Computed values

1. Cl:Si₀.₅Ge₀.₅(100)-(2×1) with both atoms of every dimer singly Cl-terminated, surface Ge atom (bonded to Cl and 2 Si, and to O of the adsorbate; 2.1 Å below the adsorbate-free surface's top heavy atom) beside reacted RuO4 (split into O2Ru (on Ge and Si), O (on Ge and Si) and O (on Si)), coverage 0.82 per nm²: PBEsol ΔSCF on r2SCAN+rVV10 geometries (remark: its lab check passed, but had no case like this; one random arrangement of the alloy; a 3p hole stands in for the 3d one; other products may be lower) Ge 3d5/2 binding energy (referenced to the vacuum level of the adsorbate-free surface, calibrated to one measured line) 36.05 eV, Ge 3d5/2 CLS relative to the substrate component 1.09 eV
2. CH3CH(CH3)CH(CH3)CH3 adsorbed on Al/Ru-terminated RuAl(110): detailed balance with unit sticking on optB88-vdW//rev-vdW-DF2 (remark: the same calculation in rev-vdW-DF2 missed its lab check on binding energies) log10(k_des/s⁻¹) at 200 °C 7.5, log10(k_des/s⁻¹) at 300 °C 9.0, log10(k_des/s⁻¹) at 400 °C 10.1
3. fluorine-doped silicate glass (SiOF) with 7 at% F (Si₃₆F₈O₆₈ supercell), reaction Si-O + HBr → Si-Br + H-O of one molecule with one Si-O bond, at one 1.63 Å bond picked for a low product, with the attacked Si bonded to 4 O, and the leaving O to 2 Si at an angle of 128° to the bond: PBE0-D3(BJ) on r2SCAN+rVV10 geometries (remark: the glass is a bond-switching model; the highest of 2 saddles) calculated zone-center band gap of the transition-state supercell 5.20 eV
4. monoclinic HfO2 (P21/c), Lu on Hf's site next to W on Hf's site, charge 0, spin 1/2, about C1 symmetry, nucleus: Lu with 7 O at 2.14 to 2.33 Å, part of the defect, 3.3 Å from the atom with the most spin: PBEsol on HSE06 geometries ∫(ρ↑ − ρ↓) dV over the atom's Voronoi cell 0.001 electrons
5. dmap adsorbed on Al/Ni-terminated NiAl(110) precovered with 6.4 O per nm², 0.94 nm² cell, dmap: 1-dimethylamino-2-propoxide: rev-vdW-DF2 (remark: this method missed its lab check on clean surfaces; the search may have missed a lower arrangement of the layer) formation energy relative to CH₄(g), H₂O(g), NH₃(g) and H₂(g) 2.30 eV, adsorption energy relative to that on the clean surface (positive = destabilized) -0.67 eV
6. In₂O₃ in the amorphous phase, In atom (with a share of the trapped electrons; neighbours O at 2.04, 2.07, 2.09 and 2.12 Å; nearest metal In at 3.14 Å; 5.09 Å from the defect) at interstitial H (charge -1; as a hydroxyl; nearest metals In at 2.5 Å, In at 2.7 Å, In at 2.9 Å, In at 2.9 Å and In at 3.1 Å): r²SCAN (remark: not checked against measurements; a learned potential made the glass; the structure isn't a minimum in HSE06; it may ionize in a larger cell; metals trap two of the electrons, and in HSE06 such forms are almost never as stable as charge +1; without the cell's charged background, about 0.2 eV higher per unit of positive charge; with the core hole its sign may differ) In 1s XPS binding energy shift (initial-state approximation) referenced to the mean of all In sites in the defect-free film 0.01 eV, initial-state indium 1s core-electron binding energy minus that of the same atom without the defect 0.45 eV
7. clean Cu₂O(111), surface Cu atom (bonded to H and O; 0.8 Å below the adsorbate-free surface's top heavy atom) beside reacted SiH3(NiPr2) (split into C6H16NSi (on Cu and O) and H (on Cu)), coverage 0.81 per nm²: r2SCAN ΔSCF on r2SCAN+rVV10 geometries (remark: its lab check passed, but had no case like this; another termination may be more stable; the surface is metastable, as it has a lower form; includes a rearrangement of the slab; other products may be lower; less sure for a transition metal in a compound) Cu 2p3/2 CLS relative to the substrate component 0.51 eV, initial-state contribution to the Cu 2p3/2 core-level shift relative to the substrate peak 0.09 eV, final-state component of the Cu 2p3/2 CLS (referenced to the substrate line) 0.42 eV
8. amorphous ternary oxide containing gallium and zinc in a mole ratio of 2 to 1, O atom (bonded to 2 Ga and 1 Zn; 3.20 Å from the defect) at an O vacancy (charge +2; the missing O was bonded to 2 Ga and 1 Zn; nearest metals Zn at 2.6 Å, Zn at 3.0 Å, Ga at 3.1 Å, Ga at 3.2 Å and Ga at 3.6 Å): HSE06 on r2SCAN geometries (remark: such values missed their lab check; a learned potential made the glass) ¹⁷O NMR quadrupolar coupling parameter C_Q 5.89 MHz
9. Ti on W's site in free-standing monolayer WSSe (Janus 2H): r2SCAN+rVV10 (remark: such values missed their lab check) E(−/0) - E_VBM 0.69 eV, E_CBM - E(−/0) 1.16 eV, ε(0/-1) vs. vacuum -4.97 eV, E(2−/−) - E_VBM 1.69 eV, E_CBM - E(2−/−) 0.16 eV, ε(-1/-2) vs. vacuum -3.98 eV
10. decomposition of surface-bound SiH₃Cl to surface-bound SiH₃ and Cl on Si-terminated Mo₃Si(110) bearing an Cl precoverage of 8.9 per nm², 1.35 nm² cell: harmonic transition-state theory on rev-vdW-DF2 (remark: this method missed its lab check on clean surfaces' barriers; the saddle has no imaginary mode on a rigid slab; the layer rearranges into a higher form than its reference, and a lower one may exist; DFT didn't follow the whole path) log10(k_f/s⁻¹) at 200 °C -18.4, log10(k_f/s⁻¹) at 300 °C -13.5, log10(k_f/s⁻¹) at 400 °C -10.0, log10 of the reactive sticking coefficient at 300 °C, neglecting site blocking by the layer -26.5
11. rhombohedral LaAlO3 (R-3c), Si on O's site, with the pure elements as reservoirs: rev-vdW-DF2 with HSE06 band edges (remark: an unsure finite-size correction; not checked against measurements) defect formation energy with E_F halfway between the VBM and CBM 9.81 eV, preferred defect charge q with the electron chemical potential at mid-gap 4 e
12. amorphous In-Ga-Zn oxide (In:Ga:Zn = 1:3:6), Zn atom (bonded to 4 O; 2.00 Å from the defect) at an O vacancy (charge +2; the missing O was bonded to 1 In and 3 Zn; nearest metals Zn at 2.0 Å, Zn at 2.0 Å, In at 2.4 Å, Zn at 2.5 Å and Zn at 2.9 Å): r²SCAN (remark: not checked against measurements; a learned potential made the glass; without the cell's charged background, about 0.2 eV higher per unit of positive charge; with the core hole its sign may differ) Zn 1s XPS binding energy shift (initial-state approximation) referenced to the mean of all Zn sites in the defect-free film 0.34 eV, initial-state zinc 1s core-electron binding energy minus that of the same atom without the defect 0.34 eV
13. 4H-SiC, pair made of Sc on the Si site and a F interstitial, 4H polytype, charge 0, on the C site with 4 Si at 1.89 Å and the Si site with 4 C at 1.88 to 1.89 Å, atom: F with 1 C at 1.43 Å and 1 Sc at 1.87 Å, part of the defect: PBEsol ΔSCF on r2SCAN geometries (remark: such values missed their lab check, which had only other elements) F 1s binding energy minus that of fluorine substituting for carbon in charge state +1 -0.49 eV
14. K-for-W substitution in amorphous WSi₂, mean over sites: PBEsol on r2SCAN geometries (remark: not checked against measurements; a learned potential made the glass; some hops differ from the host atom's; only 2 sites gave a value; sites were chosen for an easy hop of the host's atom) binding energy with an adjacent tungsten vacancy, positive when binding is favorable 2.23 eV
15. Nb (Im3̄m, no. 229), interstitial H paired with interstitial N, 108-site supercell, 3.38 Å apart, sharing 1 host neighbour, H beside 4 Nb, N beside 6 Nb: r²SCAN relaxation volume change ΔV_rel on pairing -0.2 Å^3, max. displacement of a matrix atom 0.40 Å, QTAIM atomic charge q(H) -0.68 e, minimum H-Nb distance 1.91 Å, QTAIM atomic charge q(N) -1.71 e, minimum N-Nb distance 2.04 Å
16. single tungsten adatom on Ta(110) whose surface layer is a quarter Zn: transition-state theory on PBEsol with r2SCAN+rVV10's prefactor (remark: not checked against measurements; the added element's arrangement is assumed; the prefactor is assumed, and may be tenfold off) per-path rate constant for adatom exchange with a surface atom at 25 °C 9.1e-05 s⁻¹, per-path rate constant for adatom exchange with a surface atom at 100 °C 0.20 s⁻¹, per-path rate constant for adatom exchange with a surface atom at 250 °C 1200 s⁻¹, per-path rate constant for adatom exchange with a surface atom at 400 °C 160000 s⁻¹
17. Ru/o-Hf₀.₅Zr₀.₅O₂/Ru stack in short circuit ((111)-oriented Pca2_1 film, (0001)-oriented metal), 6 cation planes thick, ordered alloy, hcp Ru strained to fit the film, abrupt single-domain model, polarization counted from cubic fluorite, with Mg in place of all the outermost cations and 1 O removed for each outermost cation at its top interface, polarized toward the top interface, planes counted from the interface that the polarization points away from: r2SCAN+rVV10 (remark: not checked against measurements) g(E_F) for cation layer 1 0.087 per eV per cation, g(E_F) for cation layer 2 0.0051 per eV per cation, g(E_F) for cation layer 3 0.00026 per eV per cation, g(E_F) for cation layer 4 0.00034 per eV per cation, g(E_F) for cation layer 5 0.011 per eV per cation, g(E_F) for cation layer 6 0.019 per eV per cation
18. the transition state of the gas-phase protolysis Al(CH3)F2 + HF → AlF3 + CH4, singlet path: ωB97X-D3(BJ) magnitude of the imaginary vibrational frequency 638 cm^-1, sum of Hirshfeld charges on the atoms of the first reactant -0.05 e
19. a Si vacancy with added H near the interface of amorphous SiO2 on amorphous InGaZnO4, 1.8 Å into the amorphous SiO2 from interface 1: HISS (remark: one site in one model; the defect moves or rebonds away from this site; includes a wider rearrangement of the stack; an unsure charge correction; the passivant doesn't stay bonded at the defect; not checked against measurements) energy gain on capture of a free H atom (positive if bound) without change of the charge state -3 5.87 eV
20. bare GaN(10-10), C atom (in C4H10AlO; bonded to 3 H and Al) of reacted AlMe2(OiPr) (split into C4H10AlO (on Ga and N) and CH3 (on Ga)), coverage 1.01 per nm²: r2SCAN+rVV10 (remark: other products may be lower) smallest bonded C–H distance 1.09 Å, max. C-H bond distance 1.10 Å, C–Al bond length 1.95 Å, vertical position with respect to the top non-H surface atom prior to adsorption 3.1 Å
21. gaseous Hf(NiPr2)(OMe)3, name: (diisopropylamido)trimethoxohafnium: ωB97M-V//ωB97X-D3(BJ) (remark: not checked against measurements) vertical ionization potential 7.41 eV, adiabatic IE 6.89 eV
22. Ta segregated at the Σ5 (310)[001] symmetric tilt grain boundary in fcc Ir, substituting for Ir 2.3 Å from the boundary plane, one solute atom per 0.94 nm²: r²SCAN (remark: this method missed its lab check) energy of the segregated solute minus that of the solute on a substitutional site in bulk Ir -0.13 eV
23. Au (Fm3̄m, no. 225), suspended (111)-oriented film, 1.19 nm in thickness,, 5 atomic layers, with 6.8 F atoms/nm² adsorbed in an ordered layer on the top face, 300 K, current along [10-1]: r²SCAN (remark: not checked against measurements) ballistic Landauer conductance per width 10.1 G₀/nm, ballistic conductance per unit area 0.655 ×10¹⁵ S/m², (G_bal/A)/(G_bal/A)_bulk 0.726, electrical conductivity normalized to the bulk value for the same constant relaxation time 0.563, G_bal/G_bal,clean along the same crystal direction 0.702
24. Hf(NH₂)(HI)I(ads) on HfN(100) with Hf/N termination: r2SCAN+rVV10//rev-vdW-DF2 (remark: the same calculation in rev-vdW-DF2 missed its lab check; some starts fell apart, so it may be short-lived) reaction energy to form it from solid hafnium and gaseous HI, NH₃ and H₂ -4.28 eV